Nb₄InSiC₂ in P6̄m2, V_Nb (q = 0) (site 2 of 2), 32-atom supercell | r²SCAN | density of states within about 0.4 eV of the Fermi level 0.446 states/eV per atom
Sc4C2SSe in P-6m2, Si substituting for C, 1 in 8 | r²SCAN | density of states within about 0.4 eV of the Fermi level 0.105 states/eV per atom